Calculated properties

According to r2SCAN+rVV10, the band of the torsion of OH bonded to Hf (one mode per cell) at the reacting site before the step Hf-O-H* + Ti(OMe)4 → Hf-O-Ti(OMe)3* + MeOH (earlier: HfCl4 binds at O-H and loses Cl as HCl, then H2O replaces the grafted group's Cl with OH, releasing HCl (three times)) on (101)-oriented alpha-cristobalite SiO2 with 4.9 Q3 Si-OH surface sites per nm² (slab model with a cell area of 1.6 nm²) (remark: not checked against measurements; less sure, as it couples to atoms that were held) has an infrared intensity (per cell, field normal to the surface) of 24 km/mol.